{"formula": "In2AlPSb2", "sg": "I-4m2", "xc": "PET-OMat-S (machine-learned potential)", "E_form [eV/atom]": -0.14}